| formula | case | method | remark | Bader electron transfer from the defect to the bottom electrode atoms | defect-to-top-electrode electron transfer (Bader, electrode atoms only) | Bader charge of the moved O [e] | depth of the moved O past the electrode's first metal plane [Å] |
|---|---|---|---|---|---|---|---|
| orthorhombic (Pca2_1) Hf0.5Zr0.5O2(001) ferroelectric capacitor with Pt(111) electrodes at zero bias | 8 cation planes thick, ordered alloy, fcc Pt strained to fit the film, abrupt single-domain model, polarization counted from cubic fluorite, polarized from bottom to top, with one O moved from the film's outermost layer into the electrode at the bottom interface, one per 53 Å², neutral cell | r2SCAN+rVV10 | not checked against measurements; the electrode is strained by up to 5.7%; an electrode reconstructed | 0.07 | 0.02 | -0.80 | 1.85 |
| polar Pca2_1 Hf0.5Zr0.5O2(001) slab between the O faces of two RuO2(100) electrodes shorted together | 8 cation planes thick, ordered alloy, rutile RuO2 strained to fit the film, abrupt single-domain model, polarization counted from cubic fluorite, polarized from bottom to top, with one O moved from the film's outermost layer into the electrode at the top interface, one per 79 Å², neutral cell | r2SCAN+rVV10 | not checked against measurements; the moved atom left the layer that it was put in; the defect is spread over several sites; the film became distorted at an interface | 0.06 | -0.13 | -0.87 | -0.35 |